formula; space group; theory; result
Br₈K₃Li₃Mg; R3̄m; r2SCAN+rVV10; "per-atom electron population of the occupied K(3p) states 6.0; occupied K 3p band center relative to the valence band maximum -11.86 eV; per-atom electron population of the occupied Br(4p) states 5.7; occupied Br 4p band center relative to the valence band maximum -1.04 eV"
Tl2U3OsO12; Cm; r2SCAN meta-GGA; "per-atom electron population of the occupied Tl(6s) states 1.9; band center ε_6s − EF of occupied Tl states -4.55 eV; per-atom electron population of the occupied Tl(6p) states 0.4; band center ε_6p − EF of occupied Tl states -3.93 eV; per-atom electron population of the occupied U(6d) states 1.6; band center ε_6d − EF of occupied U states -4.94 eV"
Br₂Cl₄Cs₂Th; C2/m; r2SCAN+rVV10; "per-atom electron population of the occupied Cs(5p) states 6.0; occupied Cs 5p band center relative to the valence band maximum -6.06 eV; per-atom electron population of the occupied Th(6d) states 2.1; per-atom electron population of the occupied Th(5f) states 0.6; occupied Th 5f band center relative to the valence band maximum -0.81 eV; per-atom electron population of the occupied Br(4p) states 5.5"
C₆H₁₆F₄N₂Si; P2₁; r2SCAN+rVV10; "per-atom electron population of the occupied N(2p) states 3.7; occupied N 2p band center relative to the valence band maximum -4.33 eV; per-atom electron population of the occupied H(1s) states 0.8; occupied H 1s band center relative to the valence band maximum -4.44 eV; per-atom electron population of the occupied Si(3p) states 0.8; occupied Si 3p band center relative to the valence band maximum -4.26 eV"
C21H18O; P-1; r2SCAN+rVV10; "per-atom electron population of the occupied C(2p) states 2.9; occupied C 2p band center relative to the valence band maximum -4.30 eV; per-atom electron population of the occupied H(1s) states 0.7; occupied H 1s band center relative to the valence band maximum -5.26 eV; per-atom electron population of the occupied O(2p) states 4.6; occupied O 2p band center relative to the valence band maximum -3.29 eV"
AuNi₄Np; F4̄3m; r2SCAN meta-GGA; "per-atom electron population of the occupied Np(6d) states 3.3; band center ε_6d − EF of occupied Np states -3.10 eV; per-atom electron population of the occupied Np(5f) states 4.0; band center ε_5f − EF of occupied Np states -0.96 eV; per-atom electron population of the occupied Ni(3d) states 8.8; band center ε_3d − EF of occupied Ni states -1.66 eV"
BaCoDy₂O₅; Pnma; r2SCAN+U; "per-atom electron population of the occupied O(2p) states 5.1; occupied O 2p band center relative to the valence band maximum -2.44 eV"
BLaMoO₆; P2₁/c; r2SCAN meta-GGA; "per-atom electron population of the occupied La(5d) states 1.0; occupied La 5d band center relative to the valence band maximum -2.66 eV; per-atom electron population of the occupied La(4f) states 0.2; occupied La 4f band center relative to the valence band maximum -1.65 eV; per-atom electron population of the occupied Mo(4d) states 3.4; occupied Mo 4d band center relative to the valence band maximum -3.59 eV"
Sr2BiScO6; Fm-3m; r2SCAN meta-GGA; "per-atom electron population of the occupied O(2p) states 5.1; occupied O 2p band center relative to the valence band maximum -1.78 eV"
C₈H₈Cl₂O₆; P2₁/c; r2SCAN+rVV10; "per-atom electron population of the occupied C(2p) states 2.5; occupied C 2p band center relative to the valence band maximum -5.18 eV; per-atom electron population of the occupied H(1s) states 0.5; occupied H 1s band center relative to the valence band maximum -6.80 eV; per-atom electron population of the occupied O(2p) states 4.8; occupied O 2p band center relative to the valence band maximum -3.82 eV"
La2AlSb4; P-4m2; r2SCAN+rVV10; "per-atom electron population of the occupied La(5d) states 2.2; band center ε_5d − EF of occupied La states -2.92 eV; per-atom electron population of the occupied La(4f) states 0.2; band center ε_4f − EF of occupied La states -1.88 eV; per-atom electron population of the occupied Al(3p) states 2.0; per-atom electron population of the occupied Sb(5s) states 1.5"
Ba(NH3)2Br2; R-3m; r2SCAN+rVV10; "per-atom electron population of the occupied Ba(5p) states 6.0; occupied Ba 5p band center relative to the valence band maximum -11.12 eV; per-atom electron population of the occupied N(2p) states 4.4; occupied N 2p band center relative to the valence band maximum -4.33 eV; per-atom electron population of the occupied H(1s) states 0.5; occupied H 1s band center relative to the valence band maximum -6.04 eV"
BPdTi; Cmcm; r2SCAN meta-GGA; "per-atom electron population of the occupied Ti(3d) states 2.8; band center ε_3d − EF of occupied Ti states -2.42 eV; per-atom electron population of the occupied Pd(4d) states 9.2; band center ε_4d − EF of occupied Pd states -3.20 eV; per-atom electron population of the occupied B(2p) states 2.6; band center ε_2p − EF of occupied B states -4.13 eV"
LaNi₄Zn₈; I4/mmm; r2SCAN meta-GGA; "per-atom electron population of the occupied Zn(3d) states 10; band center ε_3d − EF of occupied Zn states -7.46 eV"
C₁₂H₂₄Cl₂CuMn₂N₄O₈; P1̄; r2SCAN+rVV10; "per-atom electron population of the occupied N(2p) states 4.0; occupied N 2p band center relative to the valence band maximum -6.88 eV; per-atom electron population of the occupied H(1s) states 0.6; occupied H 1s band center relative to the valence band maximum -6.89 eV; per-atom electron population of the occupied Cu(3d) states 9.3; occupied Cu 3d band center relative to the valence band maximum -3.08 eV"
C₁₂H₈F₂N₂O₂; P1̄; r2SCAN+rVV10; "per-atom electron population of the occupied N(2p) states 3.4; occupied N 2p band center relative to the valence band maximum -4.87 eV; per-atom electron population of the occupied F(2p) states 5.2; occupied F 2p band center relative to the valence band maximum -6.85 eV"